Calculated properties

Task: estimate the HSE result for WMnNiAl (space group F-43m, No. 216).
Answer: volume 12.5 Å³/atom

Q: What does SevenNet-0 (machine-learned potential) give for CrMo2Rh6Pt3 (space group C2/m, No. 12)?
A: The volume is 14.6 Å³/atom.

Q: What does GGA-PBEsol give for Y2AuPd (space group Fm-3m, No. 225)?
A: The volume is 21.6 Å³/atom.

Task: estimate the r²SCAN result for Ba2LuPO6 (space group Fm-3m, No. 225).
Answer: volume 12.6 Å³/atom

Q: What does PET-OMat-S (machine-learned potential) give for Sc4InGaN6 (space group P2/m, No. 10)?
A: The volume is 11.5 Å³/atom.

Q: What does r²SCAN give for BaIn2 (space group Imma, No. 74)?
A: The volume is 32.6 Å³/atom.

Q: What does r²SCAN+SOC give for BaSrCa2Cu (space group P4/mmm, No. 123)?
A: The volume is 42.3 Å³/atom.

Task: estimate the GGA-PBEsol result for PbRuTeO6 (space group P312) (at 10 GPa).
Answer: volume 12.7 Å³/atom

Task: estimate the GGA-PBEsol result for Y6Ge3Se2S (space group C2/m).
Answer: volume 23.5 Å³/atom

Q: What does GGA-PBEsol give for EuFeCoP2 (space group I-4m2, No. 119)?
A: The volume is 14.6 Å³/atom.

Q: What does LDA give for Cs2PdH2 (space group I4/mmm)?
A: The volume is 23.7 Å³/atom.

Task: estimate the optB88-vdW result for ZrTi2Al4 (space group I4/mmm, No. 139).
Answer: volume 17.3 Å³/atom